First-principles data

Crystal	Case	Functional	Transition-state Bader charge of the reacting Be atom [e]	Transition-state Bader charge of the reacting In atom [e]
InAs(110) clean surface	reaction Be (adatom) + In (top layer) → Be (top layer) + In (adatom) (an adatom's exchange into the top layer), 1.57 nm² surface cell	r²SCAN+rVV10	1.41	0.01